AlGeTe3 (space group P-31m, trigonal), two-dimensional (2D) nanosheet, 2-layer slab / r2SCAN meta-GGA / CBM depth below vacuum 4.00 eV
Cs2CeCl6(111) slab (space group Fm-3m, cubic), slab thickness = 18.3 Å / HSE06 hybrid DFT / CBM depth below vacuum 4.44 eV
CsVCl6(010) slab (space group C2/m, monoclinic), slab thickness = 13.8 Å / WC / CBM depth below vacuum 6.05 eV
Al2S3(100) slab (space group C2/m, monoclinic), slab thickness = 14.9 Å / LAK / CBM depth below vacuum 4.12 eV
In2Ga2PSb3(11-20) slab (space group P3m1, trigonal), slab thickness = 6.5 Å / r²SCAN+D3(BJ)-ATM / CBM depth below vacuum 4.33 eV
InGa2As2Sb(100) slab (space group Imm2, orthorhombic), slab thickness = 6.3 Å / PBEsol+D3 / CBM depth below vacuum 4.50 eV
Tl2ReCl2Br4(110) slab (space group C2/m, monoclinic), slab thickness = 11.5 Å / DFT (PBEsol) (remark: not the ground state) / CBM depth below vacuum 4.99 eV
Ti2RuNiSb2(110) slab (space group I-42d, tetragonal), slab thickness = 6.3 Å / r²SCAN+rVV10 / CBM depth below vacuum 4.21 eV
ScInAl2N4(010) slab (space group C2/m, monoclinic), slab thickness = 6.1 Å / DFT (PBEsol) / CBM depth below vacuum 3.75 eV
InGa4As4Sb(010) slab (space group Imm2, orthorhombic), slab thickness = 8.3 Å / mTASK / CBM depth below vacuum 3.30 eV
Bi3SbSe6 (space group P21/m), (010) surface, 4.1 Å film / r2SCAN meta-GGA / CBM depth below vacuum 3.68 eV
FrRbCu2Te2(010) slab (space group Cm, monoclinic), slab thickness = 4.3 Å / r2SCAN meta-GGA / CBM depth below vacuum 2.33 eV
RaBe2P2(100) slab (space group I4/mmm, tetragonal), slab thickness = 5.6 Å / HSE06 hybrid DFT / CBM depth below vacuum 3.58 eV
ThZrTiO6(010) slab (space group Cm, monoclinic), slab thickness = 3.9 Å / HISS / CBM depth below vacuum 2.17 eV
Ca3HfZr2N6(100) slab (space group C2/m, monoclinic), slab thickness = 14.1 Å / vdW-DF3-opt2 / CBM depth below vacuum 3.08 eV
Mg2Cd3Se2Te3 (space group Cm), (010) surface, 4.5 Å film / DFT (PBEsol) / CBM depth below vacuum 3.40 eV